{"compound": "cubic CaZrF6", "space_group": "Fm-3m", "system": "(001) surface, 4.3 Å film", "method": "r2SCAN", "surface energy [J/m2]": 0.40}
{"compound": "La2O3-type U2N3(0001) slab", "system": "11.3 Å thin film", "method": "MS1", "remark": "doubtful: it includes the strain energy of another functional's geometry", "surface energy [J/m2]": 1.09}